formula & system & method & remark & transferred electron density Δn (bottom layer → top layer) [×10¹² cm⁻²] \\
\hline
R-stacked bilayer of trigonal prismatic WSe$_2$ with the top-layer anions directly above the bottom-layer metal atoms & +2% equibiaxial strain, bottom-up stacking notation, uppercase anions & r2SCAN+rVV10 & not checked against measurements & 1.66 \\
R-stacked bilayer of trigonal prismatic WS$_2$ with the top-layer anions directly above the bottom-layer metal atoms & -4% equibiaxial strain, bottom-up stacking notation, uppercase anions & r2SCAN+rVV10 & not checked against measurements & 1.17 \\
2L H-MoTe$_2$ (parallel, AbA BcB) & -4% equibiaxial strain, bottom-up stacking notation, uppercase anions & r2SCAN+rVV10 & not checked against measurements & 0.85 \\
R-stacked bilayer of trigonal prismatic MoS$_2$ with the top-layer anions directly above the bottom-layer metal atoms & +1% equibiaxial strain, bottom-up stacking notation, uppercase anions & r2SCAN+rVV10 & not checked against measurements & 1.81 \\